DFT results

When C<sub>2</sub>SiV in #156 is calculated with PET-MAD-S 1.6 (machine-learned potential), the volume per atom is 10.9 A^3/atom. When Hg4Zn4Se3STe4 in Pm is calculated with PBE, the volume per atom is 29.5 A^3/atom. When O<sub>4</sub>TiV in #31 is calculated with MACE-MPA-0 (machine-learned potential), the volume per atom is 10.6 A^3/atom. We ran MACE-MPA-0 (machine-learned potential) on Ga<sub>2</sub>NbSb<sub>2</sub>Sc in #38 and found that its volume per atom is 20.0 A^3/atom. We ran PBE+D3(BJ) on Se<sub>4</sub>SnTi in #11 and found that its volume per atom is 23.5 A^3/atom. We ran PET-OMAD-S (machine-learned potential) on B20 GeRu and found that its volume per atom is 14.0 A^3/atom. We ran MACE-MPA-0+D3(BJ) (machine-learned potential) on GeHf<sub>2</sub>O<sub>8</sub>Ti in #1 and found that its volume per atom is 10.7 A^3/atom. When ordered CdTe<sub>0.25</sub>Se<sub>0.75</sub> in #215 is calculated with BLYP+D3(BJ)+SOC, the volume per atom is 30.0 A^3/atom.